Computed values

## amorphous Ge28As18Te54
a learned potential results
density ρ: 5.211 g/cc
atomic density (N): 30.55 atoms/nm³
⟨r⟩: 2.821

## melt-quenched amorphous Al-Zr-Sr-Hf-O (cation ratio Al:Zr:Sr:Hf = 49:24:21:6)
r2SCAN+rVV10 results
remark: a learned potential made the glass
density ρ: 4.466 g/cc
E-modulus: 114 GPa
average coordination number of the cations: 5.57
average bond length: 2.141 Å
per-atom formation energy: -3.40 eV per atom

## melt-quenched amorphous germanium-antimony-selenium (25 at.% Ge, 5 at.% Sb and 70 at.% Se)
r2SCAN+rVV10 results
remark: a learned potential made the glass
density ρ: 4.280 g/cc
E-modulus: 15.3 GPa
⟨CN⟩: 2.55
average bond length: 2.408 Å
per-atom formation energy: -0.171 eV per atom

## melt-quenched amorphous Si-B-Al-O (cation ratio Si:B:Al = 50:44:6)
r2SCAN+rVV10 results
remark: a learned potential made the glass
density ρ: 2.076 g/cc
E-modulus: 46.9 GPa
average coordination number of the cations: 3.56
average bond length: 1.533 Å
per-atom formation energy: -2.79 eV per atom

## melt-quenched amorphous Hf₁₈.₉Si₁₁.₇La₅.₈O₅₀.₉N₁₂.₇
r²SCAN results
remark: a learned potential made the glass
low-frequency dielectric constant: 16.4

## melt-quenched amorphous Y-Zr-Ta-O (cation ratio Y:Zr:Ta = 61:33:6)
r²SCAN results
remark: a learned potential made the glass
low-frequency dielectric constant: 20.5

## melt-quenched amorphous Ta-Nb-Ti-O (cation ratio Ta:Nb:Ti = 40:30:30)
r2SCAN with HSE06's shift results
remark: a learned potential made the glass
theoretical Tauc bandgap Eg: 4.16 eV
refractive index n at λ = 633 nm: 2.219

## amorphous Zn50Hf25Mg25 oxide
r2SCAN with HSE06's shift results
remark: a learned potential made the glass
refractive index n at λ = 633 nm: 1.951

## melt-quenched amorphous germanium-tellurium-selenium-sulfur (10 at.% Ge, 58 at.% Te, 22 at.% Se and 10 at.% S)
r2SCAN+rVV10 results
remark: a learned potential made the glass
density ρ: 5.013 g/cc
E-modulus: 16.8 GPa
⟨CN⟩: 2.27
average bond length: 2.587 Å
per-atom formation energy: 0.0153 eV per atom

## melt-quenched amorphous Si₂₆.₉La₉.₈Ti₂.₃O₃₆.₆N₂₄.₄
r²SCAN results
remark: a learned potential made the glass
ΔE_form: -2.337 eV per atom

## amorphous Al32La26Ba21Zr21 oxide
r2SCAN+rVV10 results
remark: a learned potential made the glass
density ρ: 4.988 g/cc
E-modulus: 77.0 GPa
average coordination number of the cations: 5.79
average bond length: 2.315 Å
per-atom formation energy: -3.45 eV per atom

## melt-quenched amorphous Si₂₄.₈Ca₂₀.₃O₂₄.₇N₃₀.₂
r2SCAN+rVV10 results
remark: a learned potential made the glass
density ρ: 2.966 g/cc
E-modulus: 119 GPa
average coordination number of the cations: 4.92
average bond length: 2.118 Å
per-atom formation energy: -2.14 eV per atom

## amorphous Si36Sc28Al26Ti10 oxynitride with 25% N
a learned potential results
density ρ: 3.119 g/cc
atomic density (N): 81.71 atoms/nm³
average coordination number of the cations: 4.674

## melt-quenched amorphous Hf₁₇.₇La₁₂.₁Zr₁₀.₅O₂₉.₈N₂₉.₈
r2SCAN+rVV10 results
remark: a learned potential made the glass
density ρ: 7.569 g/cc
E-modulus: 124 GPa
average coordination number of the cations: 5.81
average bond length: 2.265 Å
per-atom formation energy: -2.67 eV per atom

## melt-quenched amorphous Si-Na-O (cation ratio Si:Na = 67:33)
r2SCAN+rVV10 results
remark: a learned potential made the glass
density ρ: 2.375 g/cc
E-modulus: 52.5 GPa
average coordination number of the cations: 4.30
average bond length: 1.924 Å
per-atom formation energy: -2.81 eV per atom

## melt-quenched amorphous Si₃₁B₃.₄O₆₂.₃N₃.₃
r²SCAN results
remark: a learned potential made the glass
low-frequency dielectric constant: 4.01

## melt-quenched amorphous silicon-tellurium-sulfur (8 at.% Si, 58 at.% Te and 34 at.% S)
r2SCAN+rVV10 results
remark: a learned potential made the glass
density ρ: 4.526 g/cc
E-modulus: 17.6 GPa
⟨CN⟩: 2.31
average bond length: 2.532 Å
per-atom formation energy: -0.0500 eV per atom

## amorphous Sb36Ge22S42
r2SCAN with HSE06's shift results
remark: a learned potential made the glass; this method failed a lab check: Tauc gap, between like materials
theoretical Tauc bandgap Eg: 0.677 eV

## amorphous Si93Zr7 oxynitride with 19% N
r2SCAN+rVV10 results
remark: a learned potential made the glass
density ρ: 2.571 g/cc
E-modulus: 89.1 GPa
average coordination number of the cations: 4.06
average bond length: 1.685 Å
per-atom formation energy: -2.56 eV per atom

## amorphous Al66Lu20Y14 oxide
r2SCAN+rVV10 results
remark: a learned potential made the glass
density ρ: 4.851 g/cc
E-modulus: 122 GPa
average coordination number of the cations: 5.02
average bond length: 1.994 Å
per-atom formation energy: -3.42 eV per atom

## amorphous Hf94Al6 oxide
r²SCAN results
remark: a learned potential made the glass
low-frequency dielectric constant: 17.6

## amorphous In47Sn39Ga14 oxide
r2SCAN with HSE06's shift results
remark: a learned potential made the glass
refractive index n at λ = 633 nm: 2.081

## melt-quenched amorphous arsenic-tellurium-sulfur (5 at.% As, 16 at.% Te and 79 at.% S)
r²SCAN results
remark: a learned potential made the glass
low-frequency dielectric constant: 8.97

## amorphous Si12Se46S42
r2SCAN with HSE06's shift results
remark: a learned potential made the glass
refractive index n at λ = 1550 nm: 2.192